Pt2AuAg (C2/m) was studied in GGA-PBEsol, where its minimum first-shell coordination distance d_min of Au equals 2.784 Å and its longest Au bond length in the first coordination shell equals 2.849 Å.
Within GGA-PBEsol, Au₃InBi (P2/m) is found to have a minimum first-shell coordination distance d_min of Au of 2.726 Å and a longest Au bond length in the first coordination shell of 3.566 Å.
Au₄Pb₂P₃Sb (Cm) was studied in GGA-PBEsol, where its minimum first-shell coordination distance d_min of Au equals 2.285 Å and its longest Au bond length in the first coordination shell equals 2.908 Å.
Au₂P₃ (C2/m) was studied in GGA-PBEsol, where its minimum first-shell coordination distance d_min of Au equals 2.342 Å and its longest Au bond length in the first coordination shell equals 2.346 Å.